Computed values

Within HSE06 on r2SCAN+rVV10 geometries, polar o-Hf₀.₅Zr₀.₅O₂ co-doped on the cation sublattice with Lu (6.25%) and Ta (6.25%) (cell relaxed to zero stress, single Hf₁₄Zr₁₄Lu₂Ta₂O₆₄ SQS, all units switched together via the tetragonal structure) (remark: not checked against measurements) is found to have a ferroelectric switching barrier of 54.8 meV per formula unit.
wurtzite AlN with Mg on 16.7% of the cation sites and Si on 16.7% of the cation sites (stress-free, one quasi-random Al32Mg8Si8N48 cell, uniform polarization reversal through the layered hexagonal structure) was studied in DFT (LDA) (remark: not checked against measurements), where its ferroelectric switching barrier equals 203.5 meV per formula unit, its reaction energy of polarization switching, E_final − E_initial, without dopant rearrangement equals 0.6 meV per formula unit and its Psp (half the switching charge along c) equals 135.6 μC cm⁻².
Within r2SCAN+rVV10, wurtzite-structure AlN containing 8.33 at.% calcium and 8.33 at.% silicon relative to total cations ((0001) film, εxx = εyy = -2%, single SQS cell (Al₄₀Ca₄Si₄N₄₈), lowest unconstrained switching pathway found, 48 f.u. switched) (remark: not checked against measurements) is found to have a ferroelectric switching barrier of 88.1 meV per formula unit.
polar orthorhombic (space group No. 29) ZrO₂ co-substituted with Gd (3.12% of cation sites) and Ga (3.12% of cation sites) plus compensating O-site vacancies (1.56% of O sites) (0 GPa, one Zr₃₀GdGaO₆₃ quasirandom supercell, spatially uniform +P to −P switching, cross-plane oxygen motion through Pbcm) was studied in DFT (PBEsol) (remark: not checked against measurements), where its ferroelectric switching barrier equals 120.6 meV per formula unit, its reaction energy of polarization switching, E_final − E_initial, without dopant rearrangement equals 3.5 meV per formula unit and its Psp (half the switching charge along c) equals 67.6 μC cm⁻².